At the transition-state theory on rev-vdW-DF2//r2SCAN+rVV10 level, the reaction Ru(tmm)(CO)3 → Ru(tmm)(CO)2* + CO (Ru(tmm)(CO)3 = tricarbonyl(trimethylenemethane)ruthenium) at a full inhibitor layer of acetic acid (bound by AcOH + OH* → C2H3O2* + H2O; 0.7 per nm²) on methyl-functionalized amorphous SiO2 (model of SiOCH) with 2.8 Si-CH3/nm² and 1.4 OH/nm² (lateral cell area 1.45 nm², under 10 Pa of gas) (remark: not checked against measurements; an unconfirmed saddle; one patch of a glass that a learned potential made; the slab may have a lower form; with estimated vibrations) shows a k_B T² d ln k/dT for the reaction from the adsorbed state at 250 °C of 1.72 eV, a log k (base 10, k in s⁻¹) for the surface reaction from the adsorbed state at 250 °C of -3.5, a log10 of the back-reaction rate constant in s⁻¹ at 250 °C of 10.2 and a log10 of the reaction probability per surface collision at 250 °C of -17.7.